{"compound": "4H-SiC", "system": "pair made of C on the Si site and a vacant Si site, 4H polytype, charge -2, spin 1, on the hexagonal site of Si and the quasi-cubic site of Si, about C1 symmetry, nucleus: C with 4 Si at 1.87 to 1.90 Å, 2.92 Å from the atom with the most spin, mean of 2 alike", "method": "PBEsol on HSE06 geometries", "isotropic ¹³C hyperfine coupling constant [MHz]": 10.0, "¹³C anisotropic hyperfine parameter b (A∥ = a + 2b) [MHz]": 1.84, "spin-up minus spin-down electron count in the atom's Voronoi cell [electrons]": 0.035}